RPBE//rev-vdW-DF2 gives the reaction Ru(acac)3* → Ru(acac)2* + acac* on Ru(0001) precovered with 7.5 H per nm² (1.59 nm² cell, acac: acetylacetonate) (remark: any barrier to entering the layer is left out; DFT didn't follow the whole path) an energy of the transition state relative to the gas-phase reactant of 1.77 eV.